Simulation summary

crystal & symmetry & case & functional & remark & ionization potential [eV] \\
\hline
SrPo & Fm-3m & (001) surface, 16.9 Å film & v2-sregTM & - & 4.50 \\
Pb2CdSeTe2 & Imm2 & (010) surface plane, t_film = 6.2 Å & MS-PBEl & - & 4.46 \\
Na2HgSnSe4 & I-4 & (100) surface plane, t_film = 6.7 Å & AM05 & - & 5.69 \\
rubidium tetrabromoaurate(III) & P21/c & (001) surface plane, t_film = 4.4 Å & r2SCAN & - & 6.79 \\
HfWS4 & P21 & (100) surface plane, t_film = 11.3 Å & HSE06 & doubtful & 5.26 \\
Pb2SeO4F2 & C2/c & (001) surface plane, t_film = 8.3 Å & TM & - & 6.29 \\
diphosphorus trisulfide & Pmn21 & nanosheet, 1 layer thick & OFR2 & - & 6.07 \\
potassium cyanide & Cc & (010) surface plane, t_film = 6.5 Å & LDA & - & 5.98 \\
ordered PtSe1.5Te0.5 & Pm & nanosheet, 2L & r2SCAN+D3(BJ)+SOC & doubtful & 4.38 \\
ordered Si0.5Sn0.5 & Pmna & (100) surface plane, slab thickness 8.3 Å, H-passivated & PBEsol & - & 4.53 \\
ordered Mg0.2Hg0.8Te & R3m & (010) surface plane, t_film = 6.9 Å & HSE06 & doubtful: the cell's symmetry or starting geometry may have kept it from a lower structure & 5.45 \\
ordered Sn0.4Ge0.6Se0.2Te0.8 & Imm2 & (100) surface plane, t_film = 4.2 Å & TM & - & 4.42 \\